clean Mo(110) surface, surface Mo atom (bonded to 10 Mo, and to O of the adsorbate; 0.1 Å above the adsorbate-free surface's top heavy atom) beside reacted WOCl4 (split into Cl3OW (on Mo) and Cl (on Mo)), surface concentration Γ = 0.89 nm⁻²
functional: RPBE ΔSCF on r²SCAN+rVV10 geometries
remark: its lab check passed, but had no case like this; other products may be lower
core-level Mo 3d5/2 binding energy (from the Fermi level, calibrated to one measured line): 227.92 eV
core-level Mo 3d5/2 binding-energy shift (relative to the substrate's own line): 0.03 eV